Hf3TiC2Te2 in #164
functional: SevenNet-l3i5 (machine-learned potential)
lowest zone-center optical phonon frequency (negative if imaginary): 20.94 cm-1

Ge6H22N2O6P2 in P21/c
functional: MACE-MPA-0+D3(BJ) (machine-learned potential)
ΔHf: -0.60 eV/atom